Calculated properties

Ge₂As₂Te₅ [P-3m1, trigonal]; HSE06; calculated band gap 0.4 eV